DFT (r2SCAN) run on Ge2Bi2S5 (Cm) finished: ρ = 5.250 g cm⁻³, mean nearest-neighbor separation = 2.510 Å, lattice parameter a = 12.50 Å, unit cell dimension b = 5.555 Å, unit-cell edge length c = 8.727 Å, β angle of the conventional unit cell = 131.0 degrees
DFT (r2SCAN) run on Al3B5N8 (Cm, #8) finished: lattice parameter a = 18.21 Å, unit cell dimension b = 2.768 Å, unit-cell edge length c = 4.817 Å
DFT (r2SCAN) run on W2MoS6, neutral S vacancy (next to 2 Mo and 1 W) in a sheet, 27-atom cell, from the pure elements finished: defect formation enthalpy ΔHf = 3.07 eV
DFT-LDA run on GaAlNP (P3m1), neutral P vacancy (next to 1 Al and 3 Ga), under -1% of biaxial strain in the (0001) plane (on the ordered crystal's own axes), 32-atom cell, from the pure elements (remark: doubtful) finished: defect formation enthalpy ΔHf = 1.18 eV
PET-OMat-S (machine-learned potential) run on Ge3C2 (Cm) finished: volume = 14.2 A^3/atom
DFT (PBEsol) run on Ti3SrBa2O9 (Amm2, #38), point defect La_Ba (site 1 of 2), 1 of 4 replaced finished: lattice parameter a = 3.939 Å, unit cell dimension b = 5.580 Å, unit-cell edge length c = 16.72 Å, ⟨d⟩ from the doped site to its 12 NNs = 2.728 Å, atomic volume change ΔΩ/Ω0 = -1.921 %
DFT-LDA run on Al4SbAs3 (P-43m, #215) finished: hole effective mass (harmonic mean over directions) = 0.176 mₑ
DFT (PBE) run on Ni2Pt (P-3m1, #164) finished: lattice parameter a = 2.662 Å, unit-cell edge length c = 6.265 Å
B3LYP run on Mg4SnSiO8 (F-43m), neutral Mg vacancy, 28-atom cell finished: theoretical largest eigenvalue gap in the neighborhood of the Fermi level = 2.894 eV, theoretical gap between the highest occupied and lowest unoccupied levels = 1.027 eV, total magnetic moment per cell = 2 Bohr magnetons, maximum site-projected spin moment = 0.503 Bohr magnetons
DFT (PBEsol) run on CoLi2Cl4 (Cmmm, #65), point defect Sb_Co, 1 of 4 replaced (remark: doubtful) finished: theoretical largest eigenvalue gap in the neighborhood of the Fermi level = 0.848 eV
DFT (r2SCAN) run on AlGaN2, (110) slab, approx. thickness: 8 Å, orientation: {100} (parent cubic basis), substitution: Y for outermost Al (remark: doubtful) finished: work function φ = 1.90 eV
DFT (PBEsol) run on Ga2SeS (100) (Pmn2_1, #31), film 7.5 angstroms in thickness finished: surface energy γ = 0.55 J/m²
WC run on PdTiSi2 (100) (Pmn2_1, #31), film 3.9 angstroms in thickness finished: work function φ = 4.55 eV
MACE-MPA-0 (machine-learned potential) run on Co2VTiSi2 (P2_1/m, #11) finished: VRH shear modulus G = 89.29 GPa, E_VRH = 231.6 GPa
DFT (PBE) run on SnHfGe2 (R3m), (11-20) surface, 6.5 Å film (remark: doubtful: the cells may differ in a second way, such as a distortion that only some of them made, so their differences needn't come from the stated change) finished: electronic DOS in a window of about ±0.2 eV centered on the Fermi energy = 0.552 states/eV per atom
rev-vdW-DF2 run on Al5Cu (Cmmm, #65), neutral point defect V_Al (site 3 of 3), 36-atom supercell finished: electronic DOS in a window of about ±0.4 eV centered on the Fermi energy = 0.398 states/eV per atom
MACE-MPA-0 (machine-learned potential) run on cubic perovskite cesium calcium fluoride, neutral point defect O_i, 35-atom supercell, elemental reference states finished: defect formation enthalpy ΔHf = 2.70 eV
HSE06+D3(BJ) run on RbKH2 (R-3m), (11-20) surface, 6.2 Å film finished: theoretical minimum direct band gap = 3.063 eV
DFT (PBEsol) run on K3CsSeS5 (Cm, #8) finished: enthalpy of formation = -0.84 eV atom⁻¹
DFT (PBE) run on PbFCl-type yttrium oxychloride (100), film 9.8 angstroms in thickness finished: mean nearest-neighbor separation = 2.439 Å, height difference between the highest and lowest nuclei in the film = 7.986 Å, shortest interatomic distance = 2.149 Å
rev-vdW-DF2 run on MoSeTe (P63mc), Bi substituting for Te, 1 in 8 finished: lattice parameter a = 3.419 Å, unit-cell edge length c = 13.43 Å, ⟨d⟩ from the doped site to its 3 NNs = 2.891 Å, atomic volume change ΔΩ/Ω0 = -0.302 %
rev-vdW-DF2 run on FeCuI4 (P2/m, #10), 2D sheet, 2 ML finished: work function φ = 5.53 eV
optB88-vdW run on TaS2 (tantalum disulfide), 2D sheet finished: work function φ = 5.30 eV
DFT (PBEsol) run on Zn3S2Se (R3), In substituting for Zn (site 4 of 4), 1 in 12 (remark: doubtful: the moment doesn't fit the electron count, so bands are partly filled on this k-mesh) finished: total magnetic moment per cell = 0.876 Bohr magnetons, maximum site-projected spin moment = 0.231 Bohr magnetons
DFT (PBEsol) run on Cs3HF2 (Immm, #71) finished: enthalpy of formation = -1.85 eV atom⁻¹
HSE06@PBE run on BeBr2 (beryllium bromide) (P3_121, #152), point defect B_Be, 1 of 9 replaced finished: theoretical gap between the highest occupied and lowest unoccupied levels = 2.642 eV, total magnetic moment per cell = 1 Bohr magnetons, maximum site-projected spin moment = 0.167 Bohr magnetons
SevenNet-l3i5+D3(BJ) (machine-learned potential) run on trigonal selenium, neutral point defect H_i, 27-atom supercell, elemental reference states finished: defect formation enthalpy ΔHf = 0.50 eV
DFT (r2SCAN) run on gamma-titanium aluminide finished: lattice parameter a = 2.815 Å, unit-cell edge length c = 4.053 Å, ρ = 3.871 g cm⁻³, mean nearest-neighbor separation = 2.815 Å, shortest interatomic distance = 2.815 Å; vs measured: TiAl (tetragonal P4/mmm): a = 2.826, c = 4.074 Å (phase in multiphase Dy-doped Ti-Al alloy, XRD Rietveld refinement); TiAl (γ, tetragonal, P4/mmm): density 3.84 g/cm³
DFT (r2SCAN) run on B3P2N (Cmc21), C substituting for P, 1 in 16 finished: theoretical largest eigenvalue gap in the neighborhood of the Fermi level = 1.812 eV, theoretical gap between the highest occupied and lowest unoccupied levels = 0.000 eV
DFT (PBE) run on rock-salt indium nitride (110) (Fm-3m, #225), film 6.6 angstroms in thickness finished: surface energy γ = 1.41 J/m²
WC run on W (Im-3m), (110) surface, 8.9 Å film finished: electronic DOS in a window of about ±0.2 eV centered on the Fermi energy = 0.745 states/eV per atom
hybrid DFT (HSE06) run on Hf2LaKO6 (100) (I-42m, #121), film 11.4 angstroms in thickness finished: theoretical band-gap energy = 5.27 eV